Calculated properties

r²SCAN predicts that CrNiAs2 [Pnnm] has a formation enthalpy of -0.3 eV/atom. r²SCAN gives PtRh₂Ni [I4/mmm] a formation enthalpy of 0.0 eV/atom.